compound  space group  theory  result
CaFe2In3  Cmcm  r2SCAN  nearest-neighbour Fe–In distance 2.66 Å; nearest-neighbour Ca–Fe distance 3.40 Å
Ni8Pt6Al  P-1, No. 2  r2SCAN  nearest-neighbour Pt–Al distance 2.55 Å; first-neighbor distance r(Ni–Ni) 2.56 Å; nearest-neighbour Ni–Pt distance 2.56 Å
ScZrAg  C2/m  r2SCAN  first-neighbor distance r(Zr–Zr) 2.85 Å; nearest-neighbour Sc–Ag distance 2.92 Å
Ni3RuIr3  P63/m, No. 176  r2SCAN  nearest-neighbour Ni–Ir distance 2.53 Å; nearest-neighbour Ru–Ir distance 2.61 Å
SrCaMn2O6  Pmc21  r2SCAN+U  nearest-neighbour Mn–O distance 1.87 Å; nearest-neighbour Ca–O distance 2.37 Å; nearest-neighbour Sr–O distance 2.47 Å
Hf2Zr3In3  Immm, No. 71  r2SCAN  first-neighbor distance r(Hf–Hf) 3.07 Å; nearest-neighbour Zr–In distance 3.07 Å
TlBH4  F-43m, No. 216  r2SCAN  nearest-neighbour B–H distance 1.23 Å; nearest-neighbour Tl–H distance 2.86 Å
CuZn5  Cm  r2SCAN  first-neighbor distance r(Zn–Zn) 2.58 Å; nearest-neighbour Cu–Zn distance 2.59 Å
Ti5VRu4  P4/mmm  r2SCAN  nearest-neighbour Ti–Ru distance 2.65 Å; nearest-neighbour Ti–V distance 2.73 Å
TaNi3Pd2  Cmmm  r2SCAN  nearest-neighbour Ni–Pd distance 2.59 Å; nearest-neighbour Ta–Ni distance 2.59 Å
Ru5Zn2B4  Pbam, No. 55  r2SCAN  first-neighbor distance r(B–B) 1.90 Å; nearest-neighbour Ru–B distance 2.16 Å; nearest-neighbour Zn–B distance 2.47 Å
NaYMgCl6  P-31c, No. 163  r2SCAN+rVV10  nearest-neighbour Mg–Cl distance 2.50 Å; nearest-neighbour Y–Cl distance 2.64 Å; nearest-neighbour Na–Cl distance 2.80 Å
La2Pd4Zn3Al  P-4m2, No. 115  r2SCAN  nearest-neighbour Pd–Zn distance 2.53 Å; nearest-neighbour Pd–Al distance 2.54 Å; nearest-neighbour La–Zn distance 3.28 Å
Pd5PtAl6  Immm, No. 71  r2SCAN  nearest-neighbour Pd–Al distance 2.63 Å; nearest-neighbour Pt–Al distance 2.64 Å
La2SeF4  R-3m, No. 166  r2SCAN  nearest-neighbour La–F distance 2.42 Å; nearest-neighbour La–Se distance 3.21 Å
Sc4PBr6  Pbam  r2SCAN+rVV10  nearest-neighbour Sc–P distance 2.49 Å; nearest-neighbour Sc–Br distance 2.72 Å
LuMnF5  C2/c  r2SCAN+U  nearest-neighbour Mn–F distance 2.01 Å; nearest-neighbour Lu–F distance 2.11 Å
NbOF3  P42/mnm, No. 136  r2SCAN+rVV10  nearest-neighbour Nb–F distance 1.84 Å; nearest-neighbour Nb–O distance 1.91 Å
Mn2Pt9Ga  P4/mmm, No. 123  r2SCAN  nearest-neighbour Pt–Ga distance 2.76 Å; first-neighbor distance r(Pt–Pt) 2.76 Å; nearest-neighbour Mn–Pt distance 2.77 Å
FeNi12Pt3  P4/mmm, No. 123  r2SCAN  nearest-neighbour Fe–Ni distance 2.47 Å; first-neighbor distance r(Ni–Ni) 2.47 Å; nearest-neighbour Ni–Pt distance 2.55 Å
Sc2MgPt  P4/mmm, No. 123  r2SCAN  nearest-neighbour Sc–Pt distance 2.85 Å; nearest-neighbour Sc–Mg distance 3.11 Å
Ag2Cu3F10  P1, No. 1  r2SCAN+U  nearest-neighbour Cu–F distance 1.85 Å; nearest-neighbour Ag–F distance 2.05 Å
NaRhF4  P21/c, No. 14  r2SCAN  nearest-neighbour Rh–F distance 1.96 Å; nearest-neighbour Na–F distance 2.21 Å
Rb2ZrI4Br2  I4/mmm  r2SCAN+rVV10  nearest-neighbour Zr–Br distance 2.59 Å; nearest-neighbour Zr–I distance 2.88 Å; nearest-neighbour Rb–I distance 3.91 Å
Ag5PdTe6  C2/m, No. 12  r2SCAN+rVV10  nearest-neighbour Pd–Te distance 2.70 Å; nearest-neighbour Ag–Te distance 2.81 Å
Ti3Ru5P4  Pm  r2SCAN  nearest-neighbour Ru–P distance 2.29 Å; nearest-neighbour Ti–P distance 2.55 Å
Sc4NiGa  C2/c  r2SCAN  nearest-neighbour Sc–Ni distance 2.64 Å; nearest-neighbour Sc–Ga distance 2.89 Å
Sc6Ni2Sb  Immm  r2SCAN  first-neighbor distance r(Ni–Ni) 2.45 Å; nearest-neighbour Sc–Ni distance 2.50 Å; nearest-neighbour Sc–Sb distance 2.89 Å
Ba3Al2Si4  C2/m, No. 12  r2SCAN  nearest-neighbour Al–Si distance 2.51 Å; first-neighbor distance r(Si–Si) 2.54 Å; nearest-neighbour Ba–Si distance 3.22 Å
Ba3Sc2UO9  P-3m1, No. 164  r2SCAN  nearest-neighbour Sc–O distance 2.04 Å; nearest-neighbour U–O distance 2.08 Å; nearest-neighbour Ba–O distance 2.87 Å
YZnInTe3  Cmcm, No. 63  r2SCAN+rVV10  nearest-neighbour Zn–Te distance 2.64 Å; nearest-neighbour Y–Te distance 3.07 Å; nearest-neighbour In–Te distance 3.43 Å
Y3Au2Ga7  Cmmm, No. 65  r2SCAN  first-neighbor distance r(Ga–Ga) 2.44 Å; nearest-neighbour Au–Ga distance 2.48 Å; nearest-neighbour Y–Ga distance 2.97 Å